Computed values

| Formula | System | Method | Remark | Backward pull on the departing fragment at 13.3 fs [eV/Å] | Backward pull on the departing fragment at 26.8 fs [eV/Å] | Backward pull on the departing fragment at 41.8 fs [eV/Å] | Backward pull on the departing fragment at 58.3 fs [eV/Å] | Backward pull on the departing fragment at 79.3 fs [eV/Å] | Backward pull on the departing fragment at 104.8 fs [eV/Å] |
|---|---|---|---|---|---|---|---|---|---|
| hydroxylated monoclinic HfO2(001), with 7.6 bridging OH per nm², then modified (OH replaced by F: 0.9 per nm²) | recoil ejection of HfF from the surface, Hf at z_top − 1.75 Å (z_top = highest atom), HfF kicked as one unit along the outward normal with its shared ligands, bonded to the surface via 5 Hf-O and 1 F-Hf, A = 1.06 nm², T = 0 K, 17.99 eV recoil, single trajectory, fragment = kicked atoms + ligands that went with them − any that came off | r²SCAN molecular dynamics | may be off, as the trajectory didn't conserve energy well | 6.74 | 5.49 | 4.91 | 4.45 | 5.76 | 1.60 |